one K adatom on unsupported graphene with a tri-vacancy was studied in HSE06+rVV10 on r2SCAN+rVV10 geometries (remark: not checked against measurements), where its trans-sheet penetration energy barrier measured from the as-landed position equals 4.61 eV. one iron atom on an unsupported GaSe monolayer with one selenium vacancy on the upper side was studied in rev-vdW-DF2 on r2SCAN+rVV10 geometries (remark: not checked against measurements; a trap on the path costs more to leave; from below, a trap on the path costs more to leave; leaving the opening costs more), where its energy barrier for penetration through the sheet from above, measured from the landing site equals 0.98 eV and its crossing barrier from the lower face to the upper face, with the landed adatom as initial state equals 0.27 eV. one Al adatom on free-standing monolayer h-BN with a four-atom hole (one N and its three neighbours) whose 6 rim atoms are replaced by O was studied in HSE06+rVV10 on r2SCAN+rVV10 geometries (remark: not checked against measurements), where its trans-sheet penetration energy barrier measured from the as-landed position equals 0.45 eV. single Ti atom on unsupported 1H-phase MoSe₂ monolayer with one substitutional O at an upper-face Se site was studied in RPBE on r2SCAN+rVV10 geometries (remark: not checked against measurements; from below, a trap on the path costs more to leave; assumes that the spin changes freely), where its energy barrier for penetration through the sheet from above, measured from the landing site equals 1.23 eV and its crossing barrier from the lower face to the upper face, with the landed adatom as initial state equals 0.42 eV. Pb adatom on free-standing 1L 1H-MoS₂ with a MoS6 nanopore (one Mo and all six S bonded to it absent) was studied in r2SCAN+rVV10 (remark: not checked against measurements; the empty opening is metastable; the atom falls into the opening, which then holds it; leaving the opening costs more), where its trans-sheet penetration energy barrier measured from the as-landed position equals 0.00 eV. Within HSE06+rVV10 on r2SCAN+rVV10 geometries, single Ir atom on freestanding pristine monolayer GaSe (remark: not checked against measurements; may not be converged; a trap on the path costs more to leave; assumes that the spin changes freely; this method shows no barrier at that structure) is found to have a trans-sheet penetration energy barrier measured from the as-landed position of -0.08 eV. one Li atom on free-standing graphene with a divacancy rebuilt as three pentagons and three heptagons was studied in r2SCAN+rVV10 (remark: not checked against measurements), where its trans-sheet penetration energy barrier measured from the as-landed position equals 2.83 eV. Within r2SCAN+rVV10, one Mo atom on free-standing monolayer 1H-WS2 with a vacancy of one W and all its six S neighbours (remark: not checked against measurements; the empty opening is metastable; assumes that the spin changes freely; leaving the opening costs more) is found to have a trans-sheet penetration energy barrier measured from the as-landed position of 0.34 eV. one Bi atom on free-standing monolayer 1H-MoS2 with a vacancy of one Mo and three of its S neighbours (cut from the upper face) was studied in rev-vdW-DF2 on r2SCAN+rVV10 geometries (remark: not checked against measurements; leaving the opening costs more), where its energy barrier for penetration through the sheet from above, measured from the landing site equals 1.57 eV and its crossing barrier from the lower face to the upper face, with the landed adatom as initial state equals 1.51 eV. Within rev-vdW-DF2 on r2SCAN+rVV10 geometries, one Ru atom on free-standing graphene with a divacancy (remark: not checked against measurements; leaving the opening costs more) is found to have a trans-sheet penetration energy barrier measured from the as-landed position of 1.44 eV. Within rev-vdW-DF2, lone bismuth atom on a free-standing one-layer 1H-NbS₂ membrane with one missing S atom in the top face (remark: not checked against measurements; from below, a trap on the path costs more to leave) is found to have an energy barrier for penetration through the sheet from above, measured from the landing site of 4.78 eV and a crossing barrier from the lower face to the upper face, with the landed adatom as initial state of 3.95 eV. one Au atom on free-standing monolayer 1H-TaS2 with O in place of one S of the upper face was studied in r2SCAN+rVV10 on rev-vdW-DF2 geometries (remark: not checked against measurements; noisy, as this method makes the sheet falsely magnetic), where its energy barrier for penetration through the sheet from above, measured from the landing site equals 2.81 eV and its crossing barrier from the lower face to the upper face, with the landed adatom as initial state equals 2.99 eV. Within RPBE on r2SCAN+rVV10 geometries, one Re atom on free-standing graphene with a six-atom hole (one ring) whose 6 rim atoms are replaced by O (remark: not checked against measurements) is found to have a trans-sheet penetration energy barrier measured from the as-landed position of 0.87 eV. one W atom on unsupported monolayer h-BN with a hole formed by removing one N and its three neighbours, its 6 rim atoms each bonded to one H was studied in rev-vdW-DF2 on r2SCAN+rVV10 geometries (remark: not checked against measurements; assumes that the spin changes freely), where its trans-sheet penetration energy barrier measured from the as-landed position equals 0.68 eV. Within rev-vdW-DF2 on r2SCAN+rVV10 geometries, single W atom on free-standing graphene with a six-atom vacancy (one ring removed) whose 6 edge atoms are each terminated by one F (remark: not checked against measurements; a trap on the path costs more to leave; the highest hop lies on one face, not in the crossing; assumes that the spin changes freely) is found to have a trans-sheet penetration energy barrier measured from the as-landed position of 1.82 eV. one Mn atom on free-standing graphene with a V_1 defect (single C vacancy) was studied in rev-vdW-DF2 on r2SCAN+rVV10 geometries (remark: not checked against measurements; leaving the opening costs more), where its trans-sheet penetration energy barrier measured from the as-landed position equals 2.79 eV. one Y atom on free-standing monolayer 1H-WS2 with two neighbouring empty S columns was studied in rev-vdW-DF2 on r2SCAN+rVV10 geometries (remark: not checked against measurements; a trap on the path costs more to leave), where its trans-sheet penetration energy barrier measured from the as-landed position equals 3.77 eV. one Pd atom on suspended single-layer 1H-MoS₂ containing one Mo vacancy was studied in RPBE on r2SCAN+rVV10 geometries (remark: not checked against measurements; a trap on the path costs more to leave; leaving the opening costs more), where its trans-sheet penetration energy barrier measured from the as-landed position equals 0.01 eV. isolated Ir atom on substrate-free 1T-ZrS₂ single layer with a cross-layer S vacancy pair on nearest-neighbour top and bottom sites was studied in RPBE on r2SCAN+rVV10 geometries (remark: not checked against measurements; the empty opening is metastable; leaving the opening costs more), where its trans-sheet penetration energy barrier measured from the as-landed position equals 1.68 eV. Within HSE06+rVV10 on r2SCAN+rVV10 geometries, single Nb atom on freestanding pristine monolayer GaSe (remark: not checked against measurements; the top is a crossing of two electronic states; a trap on the path costs more to leave; the highest hop lies on one face, not in the crossing) is found to have a trans-sheet penetration energy barrier measured from the as-landed position of 0.00 eV. Within RPBE on r2SCAN+rVV10 geometries, Pt single atom + V_S(top) in free-standing 1T-ZrS₂ monolayer (remark: not checked against measurements) is found to have an energy barrier for penetration through the sheet from above, measured from the landing site of 2.60 eV and a crossing barrier from the lower face to the upper face, with the landed adatom as initial state of 1.40 eV. Within rev-vdW-DF2, one Sc atom on suspended single-layer 1H-TaS₂ containing one Ta vacancy (remark: not checked against measurements; the atom falls into the opening, which then holds it; a hop in from further out wasn't calculated; leaving the opening costs more) is found to have a trans-sheet penetration energy barrier measured from the as-landed position of 0.00 eV. single Na atom on free-standing graphene with a six-atom vacancy (one ring removed) whose 6 edge atoms are each terminated by one H was studied in RPBE on r2SCAN+rVV10 geometries (remark: not checked against measurements), where its trans-sheet penetration energy barrier measured from the as-landed position equals 0.91 eV. Within rev-vdW-DF2 on r2SCAN+rVV10 geometries, single Mn atom on freestanding 1H-WS₂ monolayer with two adjacent S vacancies in the top S layer (remark: not checked against measurements; assumes that the spin changes freely) is found to have an energy barrier for penetration through the sheet from above, measured from the landing site of 3.35 eV and a crossing barrier from the lower face to the upper face, with the landed adatom as initial state of 1.29 eV. Within r2SCAN+rVV10, lone cobalt atom on a free-standing one-layer 1H-WSe₂ membrane with one missing Se atom in the top face (remark: not checked against measurements) is found to have an energy barrier for penetration through the sheet from above, measured from the landing site of 2.84 eV and a crossing barrier from the lower face to the upper face, with the landed adatom as initial state of 0.96 eV. Within rev-vdW-DF2 on r2SCAN+rVV10 geometries, one Au atom on free-standing monolayer 1T-HfS2 with two S vacancies, one in each face and as close as they can be (remark: not checked against measurements; leaving the opening costs more) is found to have a trans-sheet penetration energy barrier measured from the as-landed position of 1.42 eV. Within rev-vdW-DF2 on r2SCAN+rVV10 geometries, single Mn atom on freestanding 1H-WSe₂ monolayer with two adjacent Se vacancies in the top Se layer (remark: not checked against measurements) is found to have an energy barrier for penetration through the sheet from above, measured from the landing site of 2.93 eV and a crossing barrier from the lower face to the upper face, with the landed adatom as initial state of 0.32 eV. one Fe atom on free-standing graphene with a four-atom vacancy (one C plus its three nearest neighbours removed) whose 6 rim atoms each carry one H was studied in HSE06+rVV10 on r2SCAN+rVV10 geometries (remark: not checked against measurements), where its trans-sheet penetration energy barrier measured from the as-landed position equals 1.56 eV. one Ta atom on free-standing monolayer h-BN with a six-atom hole (one ring) whose 6 rim atoms each carry one H was studied in HSE06+rVV10 on r2SCAN+rVV10 geometries (remark: not checked against measurements; a trap on the path costs more to leave; leaving the opening costs more), where its trans-sheet penetration energy barrier measured from the as-landed position equals 0.08 eV. single Re atom on freestanding 1H-MoS₂ monolayer with two adjacent S vacancies in the top S layer was studied in RPBE on r2SCAN+rVV10 geometries (remark: not checked against measurements; a trap on the path costs more to leave; from below, a trap on the path costs more to leave), where its energy barrier for penetration through the sheet from above, measured from the landing site equals 3.13 eV and its crossing barrier from the lower face to the upper face, with the landed adatom as initial state equals 0.02 eV. one Ag atom on free-standing graphene with a four-atom hole (one C and its three neighbours) was studied in rev-vdW-DF2 on r2SCAN+rVV10 geometries (remark: not checked against measurements; leaving the opening costs more), where its trans-sheet penetration energy barrier measured from the as-landed position equals 0.04 eV. one Mo atom on free-standing graphene with a six-atom hole (one ring) whose 6 rim atoms each carry one H was studied in r2SCAN+rVV10 (remark: not checked against measurements; assumes that the spin changes freely), where its trans-sheet penetration energy barrier measured from the as-landed position equals 2.98 eV.